r²SCAN+rVV10 gives monoclinic HfTiSe4 (#12) (remark: doubtful: the gap is so narrow that the bands may be crossed or inverted) a calculated minimum direct band gap of 0.075 eV.
GGA-PBEsol predicts that tetragonal K2UO4 (#139) ((100) in-plane biaxial strain of +3%, no out-of-plane cell relaxation) has a calculated minimum direct band gap of 2.066 eV.
HSEsol predicts that orthorhombic CIF3 (#36) ((010)-plane biaxial strain: -0.75%) has a calculated minimum direct band gap of 4.636 eV.
GGA-PBEsol predicts that CeNF (R-3m) (+3.6% shear strain between [1-100] and [0001]) has a calculated minimum direct band gap of 0.989 eV.
HSE06+D3 gives trigonal Sn2TiS2Se4 (#156) a calculated minimum direct band gap of 0.876 eV.
r²SCAN+D3(BJ) predicts that monoclinic C14H24Ge2 (#12) (pressure: 4 GPa) has a calculated minimum direct band gap of 4.573 eV.
r²SCAN gives Pb2Cd2SnSe5 (P-1) (at 4 GPa) a calculated minimum direct band gap of 1.089 eV.
PBEsol+U predicts that cubic ZnTiF6 (#225) has a calculated minimum direct band gap of 4.609 eV.